Calculated properties

r2SCAN+rVV10 predicts that CsSmTe2 in R-3m has an electron effective mass mn* (density of states) of 1.2 m_0, a Nc at 300 K of 3.3e+19 per cm³, an energy separation between the two lowest conduction bands of 2.02 eV, a hole eff. mass of 0.54 m_0, a density of states effective mass of holes of 1.1 m_0 and a 300 K effective density of valence-band states NV of 2.9e+19 per cm³. r²SCAN predicts that rhombohedral Lu2O3 in R-3c has a B/G ratio of 2.17, a vl of 5.24 km/s, a transverse elastic wave velocity vt of 2.80 km/s, an average elastic wave velocity vm of 3.12 km/s, a θD of 390 K and a κph,min of 1.1 W/(m K). As measured, Lu2O3 (Mn2O3 type, Ia-3) has a longitudinal speed of sound of 5.073 km/s (polycrystal, 293 K, 96% dense, resonance), a transverse speed of sound of 2.772 km/s (polycrystal, 293 K, 96% dense, resonance) and a Debye temperature of 376.1 K (polycrystal, 293 K, from elastic constants, 96% dense). r²SCAN predicts that hexagonal YbNi2Zn3 in P6/mmm has a reflectance at a wavelength of 450 nm of 55 %, a reflectance at a wavelength of 550 nm of 51 %, a reflectance at a wavelength of 633 nm of 55 % and a reflectance at a wavelength of 650 nm of 57 %. r2SCAN+rVV10 predicts that monoclinic Tl2Ge3Br8 in C2/m has a ΔE_hull of 55 meV per atom, a cohesive energy of 2.86 eV per atom, a ρ of 4.87 g cm⁻³ and a ΔEf with SOC of -0.623 eV per atom.